{"compound": "wurtzite aluminum nitride", "system": "pair made of hydrogen at an interstitial site and an aluminum-site vacancy (H_i–V_Al), charge +1, spin 3/2, about Cs symmetry, nucleus: Al with 4 N at 1.87 to 1.90 Å, 1.9 Å from the atom with the most spin, mean of 2 alike", "method": "HSE06", "remark": "a state with opposed spins is lower; the ground state is unsure; the isotropic part lacks core polarization", "smallest-magnitude principal component of A(²⁷Al) [MHz]": -7.70, "intermediate-magnitude principal value of the ²⁷Al hyperfine tensor [MHz]": -8.91, "aluminum-27 A-tensor principal value with the largest magnitude [MHz]": -9.15}